We ran DFT-r2SCAN on the (10-12)[1-210] symmetric tilt grain boundary in hcp Re (remark: not checked against measurements) and found that its work of separation is 6.41 J/m². We ran DFT-PBEsol on the Σ35 (513)[11-2] symmetric tilt grain boundary in fcc Au (remark: not checked against measurements) and found that its work of separation is 1.97 J/m².